Simulation summary

We ran optB88-vdW//rev-vdW-DF2 on (CH3)2NNH2 on Ru(0001) precovered with C7H11 (2,4-dimethylpentadienyl) at 1.3 per nm² (1.59 nm² cell, dmpd: 2,4-dimethylpentadienyl) (remark: the same calculation in rev-vdW-DF2 missed its lab check on clean surfaces) and found that its adsorption energy, with more negative values meaning stronger binding is -1.59 eV.
When IrH(PF3)4 adsorbed on Ir(111) precovered with 3.7 N per nm² (1.61 nm² cell) is calculated with rev-vdW-DF2 (remark: this method missed its lab check on clean surfaces; an adsorbed state may be short-lived), the adsorption energy, with more negative values meaning stronger binding is -0.67 eV and the adsorption energy relative to that on the clean surface (positive = destabilized) is -0.01 eV.
We ran RPBE//rev-vdW-DF2 on SiHCl3 adsorbed on Si-terminated CoSi2(111) precovered with 4.0 (Cp) per nm² (1.49 nm² cell) (remark: the same calculation in rev-vdW-DF2 missed its lab check on clean surfaces; the layer has a lower arrangement that the search missed) and found that its adsorption energy, with more negative values meaning stronger binding is 0.27 eV.
We ran r2SCAN+rVV10//rev-vdW-DF2 on Rh(CH2CHCH2)3 adsorbed on Rh(211) precovered with 7.9 NH per nm² (1.78 nm² cell) (remark: the same calculation in rev-vdW-DF2 missed its lab check on clean surfaces; an adsorbed state may be short-lived; the slab's lower magnetic state isn't used) and found that its adsorption energy, with more negative values meaning stronger binding is -2.24 eV.
When HCHO(ads) on Mo(110) with an initial acetylacetonate coverage of 2.3 per nm² (1.75 nm² cell, acac: acetylacetonate) is calculated with RPBE//rev-vdW-DF2 (remark: the same calculation in rev-vdW-DF2 missed its lab check on clean surfaces; the layer has a lower arrangement that the search missed), the adsorption energy, with more negative values meaning stronger binding is -0.76 eV.
When WF$_{6}$ adsorption on GaN(0001) with Cl coverage of three quarters relative to the top Ga atoms (molecular adsorption, coverage 0.95 nm⁻²) is calculated with rev-vdW-DF2//r2SCAN+rVV10 (remark: not checked against measurements; the slab has an unscreened polarization field), the E$_{ad}$ (negative values indicate attraction to the surface) is -0.18 eV.
When Al(C2H5)3 adsorbed on Al-terminated θ-CuAl2(001) precovered with 1.1 iPr-amd per nm² (1.83 nm² cell, iPr-amd: N,N'-diisopropylacetamidinate) is calculated with RPBE//rev-vdW-DF2 (remark: the same calculation in rev-vdW-DF2 missed its lab check on clean surfaces; the surface itself rearranges; the layer rearranges into a higher form than its reference, and a lower one may exist), the adsorption energy, with more negative values meaning stronger binding is 0.73 eV.
When AsH$_{3}$ on Si(110) terminated by one H atom per surface Si atom (molecular adsorption, coverage 0.80 nm⁻²) is calculated with RPBE-D3//r2SCAN+rVV10 (remark: not checked against measurements), the E$_{ad}$ (negative values indicate attraction to the surface) is -0.16 eV.
We ran ωB97M-V//r2SCAN+rVV10 on SiF$_{4}$ on the aminated (001) surface of monoclinic HfO$_{2}$, carrying 3.8 bridging NH$_{2}$ and 3.8 bridging OH groups per nm² (molecular adsorption, coverage 0.95 nm⁻²) (remark: not checked against measurements; the surface is metastable, as it has a lower form) and found that its E$_{ad}$ (negative values indicate attraction to the surface) is -1.34 eV.
When atomic I adsorbed on Si-terminated NbSi2(10-12) precovered with 16.3 F per nm² (1.53 nm² cell) is calculated with rev-vdW-DF2 (remark: this method missed its lab check on clean surfaces; the surface itself rearranges; the layer rearranges into a higher form than its reference, and a lower one may exist; the layer has a lower arrangement that the search missed; may include a further rebuilding of the surface), the adsorption energy, with more negative values meaning stronger binding is -1.54 eV and the adsorption energy relative to that on the clean surface (positive = destabilized) is 1.28 eV.
When EtSH adsorbed on graphite(0001) (molecular adsorption, coverage 0.77 nm⁻²) is calculated with r2SCAN+rVV10 (remark: not checked against measurements), the E$_{ad}$ (negative values indicate attraction to the surface) is -0.36 eV.
When Al(C2H5)3 adsorbed on Al/Rh-terminated RhAl(110) precovered with 9.9 F per nm² (1.01 nm² cell) is calculated with RPBE//rev-vdW-DF2 (remark: the same calculation in rev-vdW-DF2 missed its lab check on clean surfaces; the surface itself rearranges; the layer rearranges into a lower form than its reference; it may split as it lands; the layer has a lower arrangement that the search missed; the search may have missed a lower arrangement of the layer; may include a further rebuilding of the surface), the adsorption energy, with more negative values meaning stronger binding is -0.39 eV.